Computed values

an O vacancy near the interface of amorphous La2O3 on amorphous HfO2, 0.5 Å into the amorphous La2O3 from interface 1, at a site bonded to 1 Hf + 3 La by HSE06 (remark: one site in one model; this method missed its lab check) => vertical charge transition level above the VBM of amorphous La2O3 (charge +1 → 0) 4.54 eV, reorganisation energy released in charge state 0 after vertical charge transition from +1 0.87 eV, vertical charge transition level above the VBM of amorphous La2O3 (charge 0 → +1) 2.76 eV, reorganisation energy released in charge state +1 after vertical charge transition from 0 0.91 eV, offset ΔQ of the potential energy minima in the configuration coordinate diagram, +1/0 4.3 amu^½ Å